## Ta7Pt6 intermetallic (space group R-3m), uniaxial strain ε = -0.5% along [11-20]
DFT-r2SCAN results
volume: 17 A^3/atom

## H2Mn2O3 (space group P-3m1)
sX-LDA results
remark: not the ground state
volume: 9 A^3/atom